First-principles data

At the r2SCAN+rVV10 level, a single Ti adatom on Si(111), with one H on each top Si atom (including any reaction with the surface) (remark: this method missed its lab check; it reacts with the surface, and a lower structure may well be missing) shows a binding energy relative to the free atom (positive = bound) of 2.92 eV.
According to rev-vdW-DF2, a single Mn adatom on bare β-Si3N4(0001) (unreacted with the surface) (remark: the same calculation in r2SCAN+rVV10 missed its lab check; the surface is metastable, as it has a lower form) has a binding energy relative to the free atom (positive = bound) of 4.25 eV.
According to PBEsol, an isolated Mo adatom on the bare InP(110) surface (including any reaction with the surface) (remark: the same calculation in r2SCAN+rVV10 missed its lab check; an atom lies within the surface; it reacts with the surface, and a lower structure may well be missing) has a binding energy relative to the free atom (positive = bound) of 5.11 eV.